Simulation summary

We ran DFT-r2SCAN on Cu2 Ti1 (Fd-3m) and found that its E_f is -0.09 eV atom⁻¹. We ran DFT-r2SCAN on Cs1 N4 Rb1 V2 (F-43m) and found that its E_f is -0.96 eV atom⁻¹. When In3AlP2As2 (R3m) is calculated with DFT-PBEsol, the E_f is -0.25 eV atom⁻¹. When Ru2 V1 Zn1 (P4/mmm) is calculated with MACE-MPA-0 (machine-learned potential), the E_f is -0.24 eV atom⁻¹. We ran MACE-MPA-0 (machine-learned potential) on NaZn2AlS4 (I-42m) and found that its E_f is -0.98 eV atom⁻¹. We ran DFT-r2SCAN on Ba4 Ge4 Mn1 Zn3 (I-42m) and found that its E_f is -0.54 eV atom⁻¹. We ran DFT (LDA) on HfGaAl2 (P4/mmm) and found that its E_f is -0.41 eV atom⁻¹. We ran rev-vdW-DF2 on Pt3 S4 Se2 (P3m1) and found that its E_f is -0.48 eV atom⁻¹.